Simulation summary

bare anatase TiO2(101), reaction SiH3(NiPr2) → SiH3* + NiPr2* (dissociative adsorption), 1.16 nm² cell
functional: r²SCAN+rVV10
remark: charges from the smooth valence density
QTAIM charge on the reacting Ti atom at the transition state: 2.32 e
QTAIM charge on the reacting O atom at the transition state: -1.34 e
QTAIM charge on the reacting Si atom at the transition state: 2.76 e
QTAIM charge on the reacting N atom at the transition state: -1.28 e